Simulation summary

binding of C₂H₃O₂⁻ to [Ru(C₂H₃O₂)(H₂O)₅]⁺ in water to form [Ru(C₂H₃O₂)₂(H₂O)₄] and H₂O, ligand, in any protonation state: acetate | PBE0-D3(BJ)/SMD//B3LYP-D4 with no outer waters (remark: the same calculation in ωB97M-V/SMD missed its lab check; the method's mean absolute error on like measurements is 10.0 log units) | log10 of the binding constant at 25 °C: 9.0
RuO₂ [P4₂/mnm], rutile structure, shear on the (010) plane in the [001] direction, remaining stresses relaxed to zero | r²SCAN (remark: run without spin, though a magnetic state lies lower at the highest stress; past the first instability in r2SCAN) | shortest Ru-O distance (among the unstrained crystal's neighbours, at the highest stress): 1.89 Å | longest Ru-O distance (among the unstrained crystal's neighbours, at the highest stress): 2.09 Å
SiH₃Cl adsorbed at 1.3 iPr-amd nm⁻² precoverage on the Si-terminated CoSi₂(111) surface, 1.49 nm² cell, iPr-amd: N,N'-diisopropylacetamidinate | rev-vdW-DF2 | net Bader charge on the adsorbate: -0.08 e | work function change on adsorption: 0.40 eV | highest harmonic wavenumber of the adsorbate: 2232 cm-1
aqueous cleavage of the Si-Ge bond of Si(OH)2-Ge on an edge of a ten-atom cage cut from silicon and capped with H, as on a (100) face, with Si elsewhere (a cluster model of SiGe) by water, neat H₂O, associative path, 3 added explicit H₂O | B3LYP-D4/C-PCM (remark: this method missed its lab check; ωB97M-V's barriers for Ge and SiGe are far above those from measured etch rates) | Gibbs energy rise at 25 °C (between the two points that set ωB97M-V's barrier): 63.4 kJ/mol
clean Al(111) surface, F atom (bonded to C; one of 6 alike) of intact adsorbed hexafluoroacetylacetone (enol), adsorption density 0.91 nm⁻² | RPBE ΔSCF on r²SCAN+rVV10 geometries (remark: its lab check passed, but had no case like this; the hole is probably overscreened in this small cell) | core-level F 1s binding energy (from the Fermi level, calibrated to one measured line): 688.24 eV
hydroxylated monoclinic HfO2(001), with 7.6 bridging OH per nm², surface Hf atom (bonded to 6 O, and to O of the adsorbate; 1.1 Å below the adsorbate-free surface's top heavy atom) beside intact adsorbed EtOH, coverage 0.95 per nm² | PBEsol ΔSCF on r²SCAN+rVV10 geometries (remark: its lab check passed, but had no case like this; its calibration, in a metal, may not carry over; less sure for a transition metal in a compound) | core-level Hf 4f7/2 binding energy (from the vacuum level of the adsorbate-free surface, calibrated to one measured line): 21.06 eV
TiN [Fm-3m], free-standing 1.06 nm thick (100) film, 5 atomic layers, with 5.6 N atoms/nm² adsorbed in an ordered layer on the top face, 300 K, current along [011] | PBEsol on rescaled r²SCAN geometries (remark: not checked against measurements) | ballistic conductance per width (Fermi level shifted by -0.2 eV): 13.4 G₀/nm | ballistic conductance per width (Fermi level shifted by -0.1 eV): 14.2 G₀/nm | ballistic conductance per width (Fermi level shifted by +0.1 eV): 15.2 G₀/nm | ballistic conductance per width (Fermi level shifted by +0.2 eV): 15.3 G₀/nm
GaN(10-10), with one F on each top Ga and one H on each top N, N atom (in C8H25HfN4; bonded to 2 C and Hf; one of 3 alike) of reacted Hf(NMe2)4 (turned into C8H25HfN4 (with H from the slab, on F)), adsorption density 1.01 nm⁻² | HSE06 ΔSCF on r²SCAN+rVV10 geometries (remark: not checked against measurements; other products may be lower) | core-level N 1s binding-energy shift (relative to N bonded to 2 C and Hf in gaseous Hf(NMe2)4): 0.70 eV
added Ge atom in a-W₅₀Si₂₀N₃₀, inserted into the largest voids, then relaxed, average over sites | r²SCAN (remark: this method missed its lab check; a learned potential made the glass; the glass settled further at some sites; some hops end in hardly any well; a lower path may be missing; other atoms move most in some hops; single hops understate the barrier to diffusion) | barrier of the easiest single hop: 2.21 eV | solution energy at the easiest hop's saddle (against bulk Ge): 2.86 eV
ZnTe, substitutional Al on the Zn site (Al_Zn), energetically preferred configuration in each charge state | HSE (remark: not checked against measurements) | relaxation volume (charge +1, Fermi level at the valence band top): 6.0 Å³ | relaxation volume (charge +1, Fermi level at the conduction band bottom): 23.5 Å³ | slope of the formation energy with tensile biaxial strain in the (001) plane (charge +1, Fermi level at the valence band top): -16 meV/% | slope of the formation energy with tensile strain under uniaxial stress along [110] (charge +1, Fermi level at the valence band top): -8 meV/%
amorphous InGaZnO_x (In/Ga/Zn molar ratio 1/1/2), O atom (neighbours Ga at 1.89 Å (which has 4 O), Zn at 2.00 Å (4 O), In at 2.10 Å (5 O), Ga at 2.20 Å (3 O); 3.98 Å from the defect) at an O vacancy holding one H (charge 0; as H on metal; the missing O was bonded to 1 In, 1 Ga and 1 Zn; nearest metals In at 2.0 Å, Zn at 2.2 Å, Ga at 2.4 Å, Zn at 3.1 Å and Zn at 3.2 Å) | r²SCAN (remark: not checked against measurements; a learned potential made the glass; it may ionize in a larger cell; this form is never the stable one in HSE06) | isotropic ¹⁷O hyperfine coupling: -60.5 MHz | principal ¹⁷O hyperfine value (smallest in size): -53.8 MHz | principal ¹⁷O hyperfine value (middle in size): -53.9 MHz | principal ¹⁷O hyperfine value (largest in size): -73.7 MHz
H-covered ZrN(100) at a coverage of 4.8 H atoms/nm², starting from the clean surface, reaction H(g) → H(surface), 0.84 nm^2 surface supercell | r²SCAN+rVV10 (remark: not checked against measurements; a rebuilt layer, which a real surface needn't reach) | mean reaction energy (from zero up to this coverage): -2.48 eV
a-InGaO (In:Ga = 2:1), In atom (bonded to 6 O; 3.66 Å from the defect) at an O vacancy with one H 4.3 Å away (charge -1; as H on metal; the missing O was bonded to 2 In and 1 Ga; the metals nearest to the vacant site are In at 1.8 Å, In at 2.0 Å, In at 2.2 Å, In at 2.3 Å and In at 3.8 Å) | HSE06 on r²SCAN geometries (remark: such values missed their lab check, which had only other elements; a learned potential made the glass; it may ionize in a larger cell; metals trap two of the electrons, and in HSE06 such forms are almost never as stable as charge +1; the sign means little, as η is near 1) | quadrupole coupling C_Q of ¹¹⁵In: -181 MHz
the transition state for diffusion of C into the Ni-terminated δ-Ni2Si(100) surface, axes b < a < c, 1.9 C atoms/nm², between its most stable site on the surface and that up to 2.15 Å deep | rev-vdW-DF2 (remark: the highest saddle may be that of a move along the surface) | height of C above the clean surface's top atoms: 0.28 Å | distance from C to the nearest Ni: 1.88 Å | distance from C to the nearest Si: 1.91 Å | Bader charge of C: -1.04 e
a-SiO₂-coated a-InGaZnO₄, In atom (bonded to 5 O at 2.06 to 2.31 Å; 2.4 Å from the defect's centre; 4.5 Å into the amorphous InGaZnO4 from the interface) at C on O's site with added H (charge +7; 4.5 Å into the amorphous InGaZnO4 from the interface) in a stack | PBEsol ΔSCF on HSE06 geometries (remark: atoms' shifts narrowly missed their lab check; one small model of the interface; includes a wider rearrangement of the stack; an unsure alignment; atoms move off their sites) | core-level In 3d binding-energy shift (relative to the mean line inside the amorphous InGaZnO4 without the defect): 0.84 eV | initial-state part of the In 3d shift (relative to the mean line inside the amorphous InGaZnO4 without the defect): 1.03 eV | final-state (screening) part of the In 3d shift (relative to the mean line inside the amorphous InGaZnO4 without the defect): -0.19 eV
bulk crystalline AlF₃ [R-3c], etch reaction AlF3(s) + 2 PEt3(g) → AlF3(PEt3)2(g) | HSE06-D3(BJ)//r²SCAN+rVV10 (remark: only r2SCAN+rVV10 has a lab check's verdict) | overall reaction energy per atom removed: 0.71 eV
a-GaZnO (Ga:Zn = 2:1), O atom (bonded to 2 Ga and 1 Zn; 3.22 Å from the defect) at interstitial H (charge -1; as a hydroxyl; nearest metals Ga at 2.5 Å, Zn at 2.5 Å, Ga at 2.5 Å, Ga at 2.7 Å and Ga at 2.8 Å) | r²SCAN (remark: such values missed their lab check; a learned potential made the glass; metals trap two of the electrons) | quadrupole coupling C_Q of ¹⁷O: 5.44 MHz | field-gradient asymmetry η: 0.10
rhombohedral BaTiO₃, Pt interstitial defect (Ptᵢ) | r²SCAN | Bader charge of the Pt atom (defect charge +5): 1.38 e | Bader charge of the Pt atom (defect charge +4): 1.16 e | Bader charge of the Pt atom (defect charge +3): 1.00 e | Bader charge of the Pt atom (defect charge +2): 0.77 e
reaction 1/4 [Al(N(CH3)2)3]2(g) + Cu(P(CH3)3)Cp(g) → Cu(s) + 1/2 Al(N(CH3)2)2Cp(g) + 1/2 CpH(g) + P(CH3)3(g) + 1/2 CH3NCH2(g) | ωB97M(2) with measured sublimation enthalpies (remark: the same calculation in ωB97M-V missed its lab check) | reaction enthalpy at 298 K: 1.42 eV
theta-Al₂O₃, Al vacancy (V_Al), at the Al site with 4 O neighbors (average distance 1.77 Å), spin moment 2 μB in the -1 charge state and 1 μB in the -2 charge state, with the -1 charge state in a metastable structure | r²SCAN (remark: this method missed its lab check) | transition level above valence band (-1/-2): 0.86 eV | transition level below conduction band (-1/-2): 4.70 eV
Zn₂SnO₄ [P4₁22], substitutional Pd on the Zn site (Pd_Zn), substitutional site 4a, coordination number 6 with O ligands, mean bond length at the site 2.13 Å | r²SCAN with HSE06 band edges (remark: such peaks were too low in GaN) | emission peak if radiative (hole capture at charge +1): 0.81 eV
amorphous Ga-Zn oxide (Ga:Zn = 1:2), Zn atom (bonded to 5 O at 1.95 to 2.37 Å), defect-free, quenched sample 5 | LAK on r²SCAN geometries (remark: such values missed their lab check; a learned potential made the glass) | quadrupole coupling C_Q of ⁶⁷Zn: 34.9 MHz
AlN, substitutional Co on the Al site (Co_Al), charge 0, spin 2, about Cs symmetry, nucleus: Co with 4 N at 1.93 to 1.96 Å, part of the defect and with the most spin | DD-PBE0 on HSE06 geometries | net spin on the atom (in its Voronoi cell): 3.024 electrons
short-circuited TiN(111)/Pca2_1-ZrO₂(001)/TiN(111) heterostructure with each electrode terminated by its Ti plane, 8 cation planes thick, rock-salt TiN strained to fit the film, abrupt single-domain model, polarization counted from cubic fluorite, with 1/2 O added for each outermost cation at its top interface, polarized away from the top interface | TASK on r²SCAN+rVV10 geometries (remark: not checked against measurements; a band edge is near the Fermi level in r2SCAN+rVV10, so carriers may spill into the film; electrons in the film probably pin an interface's barrier; a band edge is near the Fermi level in r2SCAN+rVV10, so carriers may spill into the film in the reference capacitor; electrons in the film probably pin an interface's barrier in the reference capacitor) | shift of the top interface's electron barrier from the stoichiometric interface's: -0.31 eV